First-principles data

| Formula | Space group | Functional | Result |
|---|---|---|---|
| tetragonal Au8Al | #139 | r2SCAN | mean Au Bader volume 18.4 Å³; mean Al Bader volume 7.7 Å³ |
| rhombohedral AgSbS3 | #148 | r2SCAN+rVV10 | mean Ag Bader volume 20.2 Å³; mean Sb Bader volume 15.4 Å³; mean S Bader volume 24.6 Å³ |
| NiCu3Zn4 | P4/mmm | r2SCAN | mean Ni Bader volume 12.1 Å³; mean Cu Bader volume 12.6 Å³; mean Zn Bader volume 12.0 Å³ |
| orthorhombic Pd2HfGa | #59 | r2SCAN | mean Pd Bader volume 18.3 Å³; mean Hf Bader volume 13.0 Å³; mean Ga Bader volume 14.7 Å³ |
| Rb2TcIBr5 | I4mm | r2SCAN+rVV10 | mean Rb Bader volume 28.7 Å³; mean Tc Bader volume 14.1 Å³; mean I Bader volume 42.7 Å³; mean Br Bader volume 36.4 Å³ |
| tetragonal Ti2RhCu | #123 | r2SCAN | mean Ti Bader volume 10.3 Å³; mean Rh Bader volume 20.4 Å³; mean Cu Bader volume 17.0 Å³ |
| orthorhombic CaCu5Al2 | #71 | r2SCAN | mean Ca Bader volume 13.6 Å³; mean Cu Bader volume 17.9 Å³; mean Al Bader volume 10.9 Å³ |
| hexagonal PrPdZn | #189 | r2SCAN | mean Pr Bader volume 20.9 Å³; mean Pd Bader volume 24.3 Å³; mean Zn Bader volume 18.5 Å³ |